Computed values

crystal; space group; system; method; remark; result
polar orthorhombic hafnia; Pca2_1, no. 29; Si-on-Hf substitution paired with H at an interstitial site (Si_Hf–H_i), charge +1, C1 symmetry, local vibrational mode: the 2nd highest of 2, a bend or wag of H across its bond to O; HSE06 at r2SCAN's lattice; -; mode frequency (harmonic) 1215 1/cm
Cu2O(100) with bridging OH at an areal density of 5.6/nm², standing in for copper's native oxide; -; "tricarbonyl(trimethylenemethane)ruthenium adsorbed on a full inhibitor layer of butylphosphonic acid (bound by BuPO3H2 + OH* → PC4H10O3* + H2O; 5.6 per nm²), less one molecule per cell,, 1.43 nm² cell"; transition-state theory on HSE06-D3(BJ)//r2SCAN+rVV10; "not checked against measurements; the reference layer relaxed to a lower form; with estimated vibrations"; "Arrhenius activation energy of molecular desorption at 250 °C 0.49 eV; log10 of the molecular desorption rate constant in s⁻¹ at 150 °C 11.7; log10 of the molecular desorption rate constant in s⁻¹ at 250 °C 12.8"
an O vacancy near the interface of HfO2/SiO2 on Si(001); -; 0.1 Å into the amorphous SiO2 from interface 2, the first interface of SiO2 with HfO2, at a site bonded to 2 Hf + 1 Si; DFT-HSE06; "one site in one model; not converged with the cell's size; this method missed its lab check"; "ε(+2/0) − E_VBM, Si 0.34 eV; distance of the (+2/0) trap level below E_C of Si 0.79 eV; ε(+2/0) − E_VBM, a-SiO2 3.85 eV; trap depth below the conduction band of amorphous SiO2, +2/0 transition 3.62 eV; ε(+2/0) − E_VBM, a-HfO2 3.54 eV; trap depth below the conduction band of amorphous HfO2, +2/0 transition 2.02 eV"
amorphous In-Ga-Zn oxide (In:Ga:Zn = 4:2:3); -; "Zn atom (neighbours O at 1.90, 2.00, 2.02 and 2.05 Å; nearest metal Zn at 2.91 Å; 2.43 Å from the defect) at interstitial H (charge +1; as a hydroxyl; nearest metals Zn at 2.3 Å, Zn at 2.4 Å, Zn at 2.8 Å, In at 2.9 Å and Zn at 2.9 Å)"; r2SCAN ΔSCF; "not checked against measurements; a learned potential made the glass; without the cell's charged background, about 0.2 eV higher per unit of positive charge"; core-electron binding energy shift ΔCEBE of Zn 2p from the Zn mean in the defect-free film 0.08 eV
wurtzite-type CoO(0001) surface with a bridging OH coverage of 5.7 nm⁻² (model of the native oxide of Co); -; reaction O-H* + HfCp(OMe)3 → O-Hf(OMe)3* + CpH (HfCp(OMe)3 = (cyclopentadienyl)trimethoxohafnium), 1.40 nm² cell, gas at 10 Pa; transition-state theory on HSE06-D3(BJ)//r2SCAN+rVV10; "r2SCAN+rVV10 missed its lab check on sticking probabilities; includes a rearrangement of the surface; other bonds change too; with estimated vibrations"; lg(k/s⁻¹) for the reaction starting from the adsorbed state, 250 °C 10.0
Si4O5N2 in non-crystalline form; -; reaction Si-O + H2O → Si-OH + H-O of one molecule with one Si-O bond, at one 1.65 Å bond picked for a low transition state, with the attacked Si bonded to 2 O and 2 N, and the leaving O to 2 Si at an angle of 91° to the bond; transition-state theory on r2SCAN+rVV10; "not checked against measurements; a learned potential made the glass; the highest of 2 saddles; no tunnelling or back reaction"; log10 prefactor (s⁻¹, incl. ZPE term, 900 °C) 13.4
amorphous InGaZnO4 with 6.9 OH groups per square nanometer; -; "reaction O-H* + Si2Cl6 → O-Si(SiCl3)Cl2* + HCl (first ligand exchange; SiCl3 = trichlorosilyl), 1.16 nm² cell"; r2SCAN+rVV10; "not checked against measurements; one patch of a glass that a learned potential made"; "net reaction energy including product desorption, from separated reactants to separated products -0.84 eV; energy change from the separated reactants to the separated products, at the energetically preferred site found -1.08 eV; reaction energy excluding product desorption (separated reactants to adsorbed products) -1.30 eV; desorption energy of the volatile product 0.46 eV"
tetragonal (P42/nmc) Hf0.5Zr0.5O2 with Ge on 6.25% of the cation sites and uncompensated vacancies on 1.56% of the O sites; -; stress-free, one quasi-random Hf15Zr15Ge2O63 cell; r2SCAN+rVV10; the tetragonal cell is distorted, and is tetragonal only on average; "mass density 8.102 g/cc; effective infrared-active mode frequency 213 1/cm"
bare RuAl(110); -; "C atom (in C2CoNO3; bonded to O and Co, and to 2 Ru and Al of the surface) of reacted Co(CO)3(NO) (split into C2CoNO3 (on Al and Ru) and CO (on Ru)), coverage 1.00 per nm²"; r2SCAN ΔSCF on r2SCAN+rVV10 geometries; "its lab check passed, but had no case like this; other products may be lower"; binding energy E_b of the carbon 1s level with respect to the Fermi energy after calibration to one experimental line 285.30 eV
RuCp(CO) adsorbed on Ru(10-11); -; -; RPBE//rev-vdW-DF2; the same calculation in rev-vdW-DF2 missed its lab check; ΔE_form (ref. Ru(s), CH4(g), H2O(g), H2(g)) 6.79 eV
the gas-phase dissociation C2F3Cl⁺ → C2F3⁺ + Cl; -; parent molecule: chlorotrifluoroethylene; ωB97M-V//ωB97X-D3(BJ); "not checked against measurements; a ground state's spin is unsure"; reaction energy for dissociation at 0 K 4.59 eV
zincblende indium arsenide; F-43m, no. 216; Pd at an interstitial site (Pd_i), with the pure elements as reservoirs; DFT-HSE06; "a lower state may be missing; a hybrid suits this metal reservoir poorly; not checked against measurements"; "energy of defect formation with the Fermi level at the gap centre 0.48 eV; equilibrium charge state for a mid-gap Fermi level 0.00 e; defect formation energy ΔH_D,q (q = +1, E_F = E_V) 0.41 eV; defect formation energy ΔH_D,q (q = 0, E_F = E_V) 0.48 eV"
SiBrCl3 on the Si-terminated C49-TiSi2(021) surface (a < c < b); -; -; detailed balance with unit sticking on rev-vdW-DF2; this method missed its lab check on binding energies; "log10 of the desorption rate constant in s⁻¹ at 200 °C 13.1; log10 of the desorption rate constant in s⁻¹ at 300 °C 13.6; log10 of the desorption rate constant in s⁻¹ at 400 °C 13.9"
Cl/Ge(100), coverage 3.1 Cl nm⁻², adsorbed on the clean p(2×2) buckled-dimer reconstruction; -; reaction 1/2 Cl2(g) → Cl(surface), 1.28 nm² cell; HSE06//r2SCAN+rVV10; r2SCAN+rVV10 missed its lab check on metals; "mean ΔE_rxn from zero up to this coverage -2.08 eV; interval-averaged reaction energy (coverage from 1.6/nm² to the current coverage) -2.07 eV"
ruthenium monosilicide (RuSi); Pm-3m, no. 221; Co-on-Si substitution (Co_Si); RPBE + defect scattering theory; "not checked against measurements; may not be converged with the cell's size; the functionals differ widely"; Δρ_0/c in the dilute limit 13.6 μΩ cm per at.%
(110) surface of ZnF2; -; ligand transfer F* + BCl3 → Cl* + BFCl2, which hands Cl to a top Zn atom (originally bonded to 5 F), 1.65 nm² cell; HSE06-D3(BJ)//r2SCAN+rVV10; not checked against measurements; "energy of adsorption before the reaction step (negative if bound) -1.25 eV; reaction energy ΔE = E(separated products) − E(separated reactants) -0.84 eV"
the reaction CH3CO* → CH3C* + O* on Al/Rh-terminated RhAl(110); -; -; RPBE//rev-vdW-DF2; not checked against measurements; reaction energy with each species adsorbed separately 0.26 eV
Hf0.5Zr0.5O2:Be (3.12 cat%) in the monoclinic P21/c phase with compensating V_O on 1.56% of sites; -; clamped to the polar phase's (001) plane at +2% biaxial strain, in its own lowest orientation, one quasi-random Zr16Hf15BeO63 cell; r2SCAN+rVV10; not checked against measurements; "shortest axis of the pseudocubic unit cell 5.126 Å; second-longest pseudocubic lattice parameter 5.139 Å; longest pseudocubic lattice constant 5.349 Å"
amorphous indium gallium oxide with an atomic In:Ga ratio of 2:1; -; "O atom (of a hydroxyl; neighbours Ga at 1.91 Å (which has 4 O), Ga at 1.95 Å (5 O); H at 1.016 Å; 1.02 Å from the defect) at interstitial H (charge +1; as a hydroxyl; nearest metals Ga at 2.3 Å, Ga at 2.5 Å, In at 2.7 Å, In at 3.1 Å and In at 3.3 Å)"; HSE06 ΔSCF on r2SCAN geometries; "a learned potential made the glass; includes a lasting rearrangement of the glass; without the cell's charged background, about 0.2 eV higher per unit of positive charge"; core-electron binding energy shift ΔCEBE of O 1s from the O mean in the defect-free film 1.10 eV
the reaction CCHCC* → CHC* + C2* on W(110); -; -; optB88-vdW//rev-vdW-DF2; not checked against measurements; reaction energy with each species adsorbed separately -1.29 eV
clean Si(001)-2×1; -; reaction GeH4(g) → GeH3* + H* (dissociative adsorption) at neighbouring atoms of two dimers in one row (bare Si and bare Si), 2.36 nm² cell; RPBE//r2SCAN+rVV10; "not checked against measurements; other bonds change too; the product isn't quite the equation's"; E_rxn (product vs. separated reactants) -1.13 eV
β-gallium(III) oxide; -; Mg-on-Ga substitution (Mg_Ga), charge +1, spin 1, on the Ga site with 6 O at a mean 2.00 Å, about C1 symmetry, nucleus: Ga with 4 O at 1.81 to 1.90 Å, 3.34 Å from the atom with the most spin; DD-PBE0 on HSE06 geometries; the isotropic part lacks core polarization; "Fermi contact term for ⁶⁹Ga -29.4 MHz; axial hyperfine coupling constant b of ⁶⁹Ga (with A∥ = a + 2b) -0.51 MHz"
the aqueous conversion of [Ni(CH3O3S)(H2O)5]⁺ (octahedral, triplet, ligand bound by 1 sulfuryl O) to [Ni(CH3O3S)(H2O)4]⁺ (octahedral, triplet, ligand bound by 2 sulfuryl O); -; "balanced by liquid water; ligand, in any protonation state: methanesulfonate"; ωB97M-V/SMD//B3LYP-D4 with no outer waters; not checked against measurements; standard Gibbs energy change at 25 °C 20.3 kJ mol⁻¹
N migration toward the interior of iridium at its stepped (211) surface; -; 1.4 N atoms/nm², from its most stable site up to 2.15 Å deep to that 2.15 to 4.3 Å deep; rev-vdW-DF2; -; "overall energy barrier without zero-point correction 2.73 eV; ZPE correction to E_a -0.01 eV; pre-exp. factor (300 °C) 6.9e+12 s⁻¹"
fragmentation of a free ReO molecule into atomic rhenium and the O⁻ anion upon electron capture; -; -; r2SCAN-D4//ωB97X-D3(BJ); "not checked against measurements; a ground state's spin is unsure; lacks the spin-orbit correction"; thermodynamic threshold (T = 0 K) 4.02 eV
clean Ru(0001) vs. SiOCH modelled as methylated a-SiO2 with 2.8 Si-CH3/nm² and 1.4 OH/nm²; -; "initial uptake of bis(ethylcyclopentadienyl)ruthenium after the inhibitor trimethylamine (100 Pa; a layer with a one-molecule gap in each cell wherever it stays), precursor at 10 Pa"; transition-state theory on rev-vdW-DF2//r2SCAN+rVV10 (no better than guessing on published processes); "this method missed its lab check on sticking probabilities; first steps on ideal surfaces, not a film's selectivity; one patch of a glass that a learned potential made; the slab may have a lower form; this approach missed its lab check on selectivity; uptake on Ru(0001) may be too high; uptake on SiOCH may be too high"; "log10 of the relative uptake rate on Ru(0001) versus SiOCH at 250 °C 17.3; log10 of the relative uptake rate on Ru(0001) versus SiOCH at 350 °C 14.0"
S substituting for Ni at the coincidence interface of NiAl(110) with two sheets of graphene; -; one solute atom per 1.04 nm², matched at 9:20 surface cells, rotated by 30°, graphene strained by 0.8% and -1.2%; r2SCAN+rVV10; "not checked against measurements; an idealized interface, with no sites tried inside the graphene"; free-surface segregation energy from a substitutional site in bulk NiAl (negative if bound), solute on the NiAl fracture surface -3.50 eV
SiCl2CH3* → CH3* + SiCl2* on Si-terminated tetragonal MoSi2(112); -; -; rev-vdW-DF2; "this method missed its lab check; only an estimate, as no saddle converged"; forward activation barrier from the adsorbed reactant 0.98 eV
aniline adsorbed on α-cristobalite SiO2(101) with 4.9 Si-CH3 per nm²; -; coverage 0.61 per nm², intact; RPBE-D3//r2SCAN+rVV10; not checked against measurements; E_ads (negative for stable adsorption) -0.56 eV
β-silicon nitride; -; Zn-on-Si substitution (Zn_Si), charge 0, spin 1, about Cs symmetry, nucleus: Si with 4 N at 1.72 to 1.73 Å, 4.1 Å from the atom with the most spin, mean of 2 alike; DFT-HSE06; -; "Voronoi spin population of the atom -0.002 electrons; N_s↑ − N_s↓ in the atom's PAW sphere -0.003 electrons; PAW-sphere p spin population of the atom -0.008 electrons; d contribution to the site's PAW-sphere spin magnetisation 0.005 electrons"
pair of neutral Co and Tl atoms in vacuum; -; lowest electronic state found, relative to the separate atoms; scalar-relativistic MP2; "not checked against measurements; lacks spin-orbit coupling, which matters here; far from CCSD(T), as second order isn't enough"; "pair interaction energy at an interatomic distance of 1.6 Å 11.67 eV; pair interaction energy at an interatomic distance of 1.8 Å 3.406 eV"
(Zn, Zr) co-doped layered hexagonal GaN with 8.33% Zn and 8.33% Zr on the cation sites, layers held flat; -; stress-free, one quasi-random Ga40Zn4Zr4N48 cell; r2SCAN+rVV10; not checked against measurements; "a lattice parameter 3.345 Å; lattice constant c 4.723 Å"